Computed values

Task: estimate the transition-state theory on r²SCAN+rVV10 result for the reaction Al-O + NH3 → Al-NH2 + H-O of one molecule with one Al-O bond in HfAl2O5 (amorphous) (at one 1.8 Å bond picked for a low transition state, with the attacked Al bonded to 4 O, and the leaving O to 3 Al at angles of 120° and 131° to the bond) (remark: not checked against measurements; a learned potential made the glass; other bonds change too; the search is unsure in glasses with a metal; includes a lasting rearrangement of the glass; no tunnelling or back reaction).
Answer: log10 of the rate in s⁻¹, normalized per bond, at the equilibrium gas loading for 1 bar and 400 °C 0.0 and log10 of the rate in s⁻¹, normalized per bond, at the equilibrium gas loading for 1 bar and 900 °C 2.0

Task: estimate the transition-state theory on r²SCAN+rVV10 result for the reaction Al-O + H2O → Al-OH + H-O of one molecule with one Al-O bond in Al2O3 (amorphous) (at one 1.95 Å bond picked as typical, with the attacked Al bonded to 5 O, and the leaving O to 3 Al at angles of 98° and 121° to the bond) (remark: not checked against measurements; a learned potential made the glass; other bonds change too; may be several orders of magnitude too high; the search is unsure in glasses with a metal; rough, as the saddle's unstable mode wasn't resolved; includes a lasting rearrangement of the glass; no tunnelling or back reaction).
Answer: log10 of the rate in s⁻¹, normalized per bond, at the equilibrium gas loading for 1 bar and 25 °C -32.0

Q: What does transition-state theory on r²SCAN+rVV10 give for the reaction Ti-O + H2 → Ti-H + H-O of one molecule with one Ti-O bond in TiO2 (amorphous) (at one 1.87 Å bond picked for a low transition state, with the attacked Ti bonded to 5 O, and the leaving O to 3 Ti at angles of 101° and 124° to the bond) (remark: not checked against measurements; a learned potential made the glass; other bonds change too; may be several orders of magnitude too high; the search is unsure in glasses with a metal; reducing the cations instead may be far more favourable; the attacked bond doesn't fully break; no tunnelling or back reaction)?
A: The log10 of the rate in s⁻¹, normalized per bond, at the equilibrium gas loading for 1 bar and 25 °C is -13.4.

Q: What does transition-state theory on r²SCAN+rVV10 give for the reaction P=O + NH3 → P(NH2)-OH of one molecule with one P=O bond in P-doped silica glass (PSG, atomic P/Si = 1/8, Si32P4O74 supercell) (at one 1.45 Å bond picked for a low transition state and for a low product, with the attacked P bonded to 4 O, and the double bond's O to 1 P) (remark: not checked against measurements; the glass is a bond-switching model; other bonds change too; may be several orders of magnitude too high; no tunnelling or back reaction)?
A: The log10 of the rate in s⁻¹, normalized per bond, at the equilibrium gas loading for 1 bar and 25 °C is -18.0.

Task: estimate the transition-state theory on r²SCAN+rVV10 result for the reaction Si-N + NH3 → Si-NH2 + H-N of one molecule with one Si-N bond in a-SiCN:H with 21 at.% H (modeled as Si46N32C26H28) (at one 1.86 Å bond picked as typical, with the attacked Si bonded to 2 N and 2 C, and the leaving N to 3 Si at angles of 117° and 128° to the bond) (remark: not checked against measurements; the glass is a bond-switching model; other bonds change too; this glass's gap and easiest reactions may be those of defects; may be several orders of magnitude too high; a higher saddle may lie on the way; counted from a lower form of the glass; no tunnelling or back reaction).
Answer: log10 of the rate in s⁻¹, normalized per bond, at the equilibrium gas loading for 1 bar and 25 °C -41.5

Q: What does transition-state theory on r²SCAN+rVV10 give for the reaction Si-N + CH3OH → Si-OCH3 + H-N of one molecule with one Si-N bond in amorphous SiN:H network in which H makes up 20% of the atoms (Si44N62H26 cell) (at one 1.76 Å bond picked as typical, with the attacked Si bonded to 4 N, and the leaving N to 1 H and 2 Si at angles of 103° and 121° to the bond) (remark: not checked against measurements; the glass is a bond-switching model; other bonds change too; the attacked bond doesn't fully break; no tunnelling or back reaction)?
A: The log10 of the rate in s⁻¹, normalized per bond, at the equilibrium gas loading for 1 bar and 400 °C is -16.7 and the log10 of the rate in s⁻¹, normalized per bond, at the equilibrium gas loading for 1 bar and 900 °C is -8.4.

Task: estimate the transition-state theory on r²SCAN+rVV10 result for the reaction Hf-O + NH3 → Hf-NH2 + H-O of one molecule with one Hf-O bond in HfO2 (amorphous) (at one 2.04 Å bond picked as typical, with the attacked Hf bonded to 6 O, and the leaving O to 3 Hf at angles of 103° and 140° to the bond) (remark: not checked against measurements; a learned potential made the glass; other bonds change too; the search is unsure in glasses with a metal; the attacked bond doesn't fully break; counted from a lower form of the glass; no tunnelling or back reaction).
Answer: log10 of the rate in s⁻¹, normalized per bond, at the equilibrium gas loading for 1 bar and 400 °C -15.8 and log10 of the rate in s⁻¹, normalized per bond, at the equilibrium gas loading for 1 bar and 900 °C -7.2

Task: estimate the transition-state theory on r²SCAN+rVV10 result for the reaction Si-N + H2S → Si-SH + H-N of one molecule with one Si-N bond in amorphous Si3N4 (at one 1.81 Å bond picked as typical, with the attacked Si bonded to 4 N, and the leaving N to 3 Si at angles of 114° and 125° to the bond) (remark: not checked against measurements; a learned potential made the glass; other bonds change too; the highest of 2 saddles; a higher saddle may lie on the way; no tunnelling or back reaction).
Answer: log10 of the rate in s⁻¹, normalized per bond, at the equilibrium gas loading for 1 bar and 400 °C -34.2 and log10 of the rate in s⁻¹, normalized per bond, at the equilibrium gas loading for 1 bar and 900 °C -18.0

Task: estimate the transition-state theory on r²SCAN+rVV10 result for the reaction Si-O + HF → Si-F + H-O of one molecule with one Si-O bond in amorphous SiO2 with one OH group per six Si atoms (Si36O75H6 model) (at one 1.64 Å bond picked for a low transition state, with the attacked Si bonded to 4 O, and the leaving O to 2 Si at an angle of 120° to the bond) (remark: not checked against measurements; the glass is a bond-switching model; may be several orders of magnitude too high; counted from a lower form of the glass; no tunnelling or back reaction).
Answer: log10 of the rate in s⁻¹, normalized per bond, at the equilibrium gas loading for 1 bar and 25 °C -4.0

Q: What does transition-state theory on r²SCAN+rVV10 give for the reaction Ta-N + H2O → Ta-OH + H-N of one molecule with one Ta-N bond in Ta3N5 (amorphous) (at one 2.06 Å bond picked for a low transition state, with the attacked Ta bonded to 6 N, and the leaving N to 3 Ta at angles of 103° and 119° to the bond) (remark: not checked against measurements; a learned potential made the glass; other bonds change too; the search is unsure in glasses with a metal; the attacked bond doesn't fully break; no tunnelling or back reaction)?
A: The log10 of the rate in s⁻¹, normalized per bond, at the equilibrium gas loading for 1 bar and 400 °C is 7.3 and the log10 of the rate in s⁻¹, normalized per bond, at the equilibrium gas loading for 1 bar and 900 °C is 6.4.

Task: estimate the transition-state theory on r²SCAN+rVV10 result for the reaction Si-N + NH3 → Si-NH2 + H-N of one molecule with one Si-N bond in amorphous Si4O5N2 (at one 1.71 Å bond picked as typical, with the attacked Si bonded to 4 N, and the leaving N to 3 Si at angles of 113° and 129° to the bond) (remark: not checked against measurements; a learned potential made the glass; other bonds change too; rough, as the saddle's unstable mode wasn't resolved; the attacked bond doesn't fully break; no tunnelling or back reaction).
Answer: log10 of the rate in s⁻¹, normalized per bond, at the equilibrium gas loading for 1 bar and 400 °C -12.7 and log10 of the rate in s⁻¹, normalized per bond, at the equilibrium gas loading for 1 bar and 900 °C -5.5

Q: What does transition-state theory on r²SCAN+rVV10 give for the reaction Al-O + H2O → Al-OH + H-O of one molecule with one Al-O bond in Al3O3N (amorphous) (at one 1.72 Å bond picked as typical, with the attacked Al bonded to 3 O and 1 N, and the leaving O to 3 Al at angles of 109° and 144° to the bond) (remark: not checked against measurements; a learned potential made the glass; other bonds change too; the search is unsure in glasses with a metal; rough, as the saddle's unstable mode wasn't resolved; the attacked bond doesn't fully break; includes a lasting rearrangement of the glass; no tunnelling or back reaction)?
A: The log10 of the rate in s⁻¹, normalized per bond, at the equilibrium gas loading for 1 bar and 400 °C is -6.7 and the log10 of the rate in s⁻¹, normalized per bond, at the equilibrium gas loading for 1 bar and 900 °C is -1.9.

Task: estimate the transition-state theory on r²SCAN+rVV10 result for the reaction Si-O + H2O → Si-OH + H-O of one molecule with one Si-O bond in Al2SiO5 (amorphous) (at one 1.61 Å bond picked as typical, with the attacked Si bonded to 4 O, and the leaving O to 2 Si at an angle of 144° to the bond) (remark: not checked against measurements; a learned potential made the glass; other bonds change too; may be several orders of magnitude too high; the search is unsure in glasses with a metal; the highest of 2 saddles; a higher saddle may lie on the way; no tunnelling or back reaction).
Answer: log10 of the rate in s⁻¹, normalized per bond, at the equilibrium gas loading for 1 bar and 25 °C -29.8

Q: What does transition-state theory on r²SCAN+rVV10 give for the reaction Si-O + NH3 → Si-NH2 + H-O of one molecule with one Si-O bond in amorphous MgSiO3 (at one 1.61 Å bond picked as typical, with the attacked Si bonded to 4 O, and the leaving O to 1 Si and 3 Mg at angles of 82°, 99° and 113° to the bond) (remark: not checked against measurements; a learned potential made the glass; other bonds change too; may be several orders of magnitude too high; the search is unsure in glasses with a metal; the attacked bond doesn't fully break; no tunnelling or back reaction)?
A: The log10 of the rate in s⁻¹, normalized per bond, at the equilibrium gas loading for 1 bar and 25 °C is -36.3.

Task: estimate the transition-state theory on r²SCAN+rVV10 result for the reaction Si-N + H2O → Si-OH + H-N of one molecule with one Si-N bond in Si40O40N18C10H14 model of amorphous SiOCN with 11 at.% hydrogen (at one 1.76 Å bond picked as typical, with the attacked Si bonded to 2 O and 2 N, and the leaving N to 3 Si at angles of 119° and 124° to the bond) (remark: not checked against measurements; the glass is a bond-switching model; includes a lasting rearrangement of the glass; no tunnelling or back reaction).
Answer: log10 of the rate in s⁻¹, normalized per bond, at the equilibrium gas loading for 1 bar and 400 °C -5.7 and log10 of the rate in s⁻¹, normalized per bond, at the equilibrium gas loading for 1 bar and 900 °C -1.2

Task: estimate the transition-state theory on r²SCAN+rVV10 result for the reaction Na-O + H2O → Na-OH + H-O of one molecule with one Na-O bond in amorphous Na2Si2O5 (at one 2.23 Å bond picked as typical, with the attacked Na bonded to 5 O, and the leaving O to 1 Si and 3 Na at angles of 97°, 97° and 134° to the bond) (remark: not checked against measurements; a learned potential made the glass; other bonds change too; the search is unsure in glasses with a metal; the attacked bond doesn't fully break; no tunnelling or back reaction).
Answer: log10 of the rate in s⁻¹, normalized per bond, at the equilibrium gas loading for 1 bar and 400 °C 0.2 and log10 of the rate in s⁻¹, normalized per bond, at the equilibrium gas loading for 1 bar and 900 °C 2.5